TASK run on SrAl2Te4 (space group P4/nbm), (101) surface, 7.7 Å thick finished: conduction band minimum below the vacuum level = 2.72 eV
HSE06+D3 run on AsSe2 (space group C2/m) finished: calculated direct gap Eg,dir = 1.661 eV
PET-OMAD-S (machine-learned potential) run on Y6Ag4AlGa (space group C2/m) finished: bulk modulus B0 = 68 GPa
GGA-PBEsol run on Y2IrSi2 (space group P4/mbm), (100) surface, 12.9 Å thick finished: N(E) within ~0.2 eV of EF = 0.635 states/eV per atom
GGA-PBEsol run on KNa3H4 (space group Pm-3m) finished: bulk modulus B0 = 21 GPa
r²SCAN run on Ti2CoIn (space group C2/m), (100) surface, 18.5 Å thick finished: work function = 2.94 eV
GGA-PBEsol run on Mg3La3Pt2Pd (space group P-62m), (10-10) surface, 6.6 Å thick finished: N(E) within ~0.2 eV of EF = 0.751 states/eV per atom
rev-vdW-DF2 run on Nb2Ir2In (space group P4/mbm), (101) surface, 9.6 Å thick (remark: doubtful: it includes the strain energy of another functional's geometry) finished: E_surf = 2.38 J/m2
GGA-PBEsol run on IrPtGe4 (space group I41/amd), (110) surface, 4.2 Å thick finished: N(E) within ~0.2 eV of EF = 0.477 states/eV per atom
r²SCAN run on AgCu (space group P4mm), substitutional Au on the Ag site (AuAg) (site 2 of 5), 1-in-20 replacement finished: length of lattice vector a = 2.867 Å, c-axis lattice parameter = 17.51 Å, average distance from the dopant site to its 13 nearest neighbors = 2.846 Å, relative change in mean atomic volume = 0.067 %
HSE run on Co2PdNi (space group P-6m2), (11-20) surface, 7.7 Å thick finished: N(E) within ~0.2 eV of EF = 0.219 states/eV per atom, spin polarisation near the Fermi level = -3.45 %, max. atomic spin moment ms = 2.248 μ_B
PET-OMAD-S (machine-learned potential) run on PbSn3TeSe3 (space group Amm2) finished: transverse wave speed cT in a polycrystalline solid = 1.695 km s⁻¹, θD from the mean sound velocity = 184.9 K
GGA-PBEsol run on Ca3FeN3 (space group Cmcm) finished: polycrystalline P-wave velocity = 6.565 km s⁻¹, transverse wave speed cT in a polycrystalline solid = 3.695 km s⁻¹, θD from the mean sound velocity = 500.2 K
r²SCAN+D3(BJ)-ATM run on In8PAs3Sb4 (space group Pm), neutral As-site vacancy (VAs) (site 3 of 3), pure-element reservoirs, 32-atom supercell finished: defect formation energy = 2.61 eV
PBEsol+DMFT run on W2Cr2CN3 (space group P-6m2) finished: maximum PM-phase persistent d-shell moment = 0.308 μ_B, maximum instantaneous local moment of a d shell = 1.927 μ_B
GGA-PBEsol run on La3TiPd12 (space group P4/mmm), neutral Pd-site vacancy (VPd) (site 5 of 5), supercell of 32 atoms finished: N(E) within ~0.4 eV of EF = 0.289 states/eV per atom
r²SCAN+rVV10 run on B1 lead selenide, substitutional Si on the Pb site (SiPb), 6.25% Si substitution finished: calculated largest eigenvalue gap in the neighborhood of the Fermi level = 0.277 eV, calculated energy gap between occupied and unoccupied states = 0.277 eV; vs measured: undoped PbSe (cubic, Fm-3m): band gap 0.27 eV (300 K)
r²SCAN run on Ti4GeC2Bi (space group P-6m2), neutral Bi on the Ti site (BiTi) (site 2 of 2), supercell of 32 atoms finished: mean outward NN displacement Δr around the defect = 0.146 Å, maximum displacement of a host atom from its unrelaxed position = 0.317 Å
r²SCAN run on Sc2PTe2, substitutional Cl on the Te site (ClTe) in a sheet, 7.14% Cl substitution finished: work function = 5.68 eV
SCAN run on Ga2AlP2As (space group P1), neutral P-site vacancy (VP) (site 4 of 4), pure-element reservoirs, 24-atom supercell (remark: doubtful: it includes the strain energy of another functional's geometry) finished: defect formation energy = 3.55 eV
r²SCAN+rVV10 run on MgZnSi2O6 (space group C2/c), (110) surface, 12.9 Å film finished: E_surf = 1.19 J/m2
GGA-PBEsol run on scheelite-type YVO4 (space group I41/a), In substituting for V, 1 in 4 finished: calculated largest eigenvalue gap in the neighborhood of the Fermi level = 2.360 eV, calculated energy gap between occupied and unoccupied states = 0.000 eV; vs measured: undoped YVO4 (I41/amd): band gap 3.8 eV
r²SCAN run on InAlSe2 (space group I4/mcm), substitutional Te on the Se site (TeSe), 1-in-16 replacement finished: N(E) within ~0.4 eV of EF = 0.115 states/eV per atom
GGA-PBEsol run on Fe2PVO7, (010) surface slab, thickness ≈ 8 Å, indexed as {11-20} in the underlying hexagonal cell, Se substituted for the outermost O finished: work function = 5.42 eV